DFT results

r²SCAN predicts that interstitial Li at the core of the 30° Shockley partial dislocation with Si core atoms in SiC (F-43m, no. 216) (Burgers vector 1/6⟨112⟩, line along ⟨110⟩, glide plane (111), core structure: glide set, with its core atoms paired along the line, one defect per 12.3 Å of line) has a shortest interatomic distance to Li at the core in charge state +1 of 2.03 Å, a Löwdin charge on Li at the dislocation core in charge state +1 of 0.79 e, a lowest-energy site to core center distance (q = +1) of 0.6 Å and an excess Voronoi volume, in the undecorated dislocation core, of the lowest-energy site for defect charge +1 of 5.5 %.